Computed values

Q: What does r²SCAN ΔSCF on r²SCAN+rVV10 geometries give for a surface Al atom (bonded to 3 O, and to Br of the adsorbate; 0.2 Å above the adsorbate-free surface's top heavy atom) beside intact adsorbed Br2 on pristine α-Al2O3(0001) (coverage 0.73 per nm²) (remark: its lab check passed, but had no case like this)?
A: The ΔE_B(Al 2p3/2) relative to the substrate line is 0.17 eV, the initial-state contribution to the Al 2p3/2 core-level shift relative to the substrate peak is 0.01 eV and the final-state (screening) contribution to the Al 2p3/2 binding energy shift from the substrate line is 0.16 eV.